DFT results

* clean a-HfO₂ surface, tricarbonyl(trimethylenemethane)ruthenium adsorbed, 1.19 nm² cell: transition-state theory on ωB97M-V//r2SCAN+rVV10 (remark: not checked against measurements; one patch of a glass that a learned potential made; the adsorbed molecule has a nearly broken bond) Arrhenius parameter E_a of molecular desorption at 250 °C 1.10 eV, lg(k_des/s⁻¹), molecular desorption, T = 150 °C 5.4, lg(k_des/s⁻¹), molecular desorption, T = 250 °C 8.0, lg(k_des/s⁻¹), molecular desorption, T = 350 °C 9.7, lg(k_des/s⁻¹), molecular desorption, T = 450 °C 10.8
* clean Ru(0001), reaction [C4H10O3P]H* + HfCl4 → [C4H10O3P]HfCl3* + HCl at a full inhibitor layer of butylphosphonic acid (bound by BuPO3H2 → PC4H10O3* + ½ H2; 5.7 per nm²), less one molecule per cell,, 1.57 nm² cell: optB88-vdW//r2SCAN+rVV10 (remark: not checked against measurements; a higher saddle may lie on the way; the reference layer relaxed to a lower form; the top may be a constrained point on the way into the layer) ΔE_TS (vs. separated reactants) 0.91 eV
* SiO₂ (amorphous, dried, strained exposed Si, 1.4 free OH/nm²), reaction O-H* + Hf(MeCp)2Me(OMe) → O-Hf(MeCp)2Me* + MeOH (Hf(MeCp)2Me(OMe) = methoxo(methyl)bis(methylcyclopentadienyl)hafnium), 1.45 nm² cell: ωB97M-V//r2SCAN+rVV10 (remark: not checked against measurements; one patch of a glass that a learned potential made; the gaseous product is hardly bound there; the slab has a lower form) reaction energy with the products still adsorbed, referenced to the separated reactants -1.14 eV
* bare TiN(100), reaction MoCl5 → MoCl4* + Cl* at a full inhibitor layer of benzoic acid (bound by PhCOOH → C7H5O2* + ½ H2; 5.6 per nm²), 1.78 nm² cell, gas at 10 Pa: transition-state theory on rev-vdW-DF2//r2SCAN+rVV10 (remark: not checked against measurements; a surface atom is drawn up, over an unknown barrier; each molecule is taken to wait as the bound ion; from a constrained structure, not a true saddle; with estimated vibrations) base-10 logarithm of the reactive sticking coefficient, 400 °C -42.2
* clean W(110), tetrakis(dimethylamido)hafnium adsorbed on a full inhibitor layer of (tert-butyl)(dimethylamino)dimethylsilane (bound by SiMe2(tBu)(NMe2) → SiC8H20N* + ½ H2; 2.0 per nm²), 1.48 nm² cell: optB88-vdW//r2SCAN+rVV10 (remark: not checked against measurements) energy change on adsorption of the intact molecule (negative if bound) -0.95 eV
* clean Cu(111), reaction Si2Cl6 → Si2Cl5* + Cl* at a full inhibitor layer of aniline (bound by aniline → C6H6N* + ½ H2; 5.4 per nm²), less one molecule per cell,, 1.48 nm² cell, gas at 10 Pa: transition-state theory on optB88-vdW//r2SCAN+rVV10 (remark: not checked against measurements; an unconfirmed saddle; the inhibitors move aside, over an unknown barrier; the product can fall back, so it assumes a further step that takes 1 s; with estimated vibrations) lg(r_net / s⁻¹) per site, competing pathways excluded, T = 250 °C -23.3, lg(r_net / s⁻¹) per site, competing pathways excluded, T = 400 °C -20.9, lg(r_net / s⁻¹) per site, competing pathways excluded, T = 550 °C -19.3